Computed values

Formula	System	Functional	Remark	Barrier to ferroelectric switching [meV per 10-atom cell]
a CuInP2S6-type monolayer of CuInP2Se6	at -2% biaxial strain, uniform polarization reversal at fixed lattice	DFT (PBEsol)	not checked against measurements	15.43
CuLaP2Se6 monolayer, CuInP2S6 structure type	coherent reversal path at constant lattice	DFT (r2SCAN)	not checked against measurements	124.69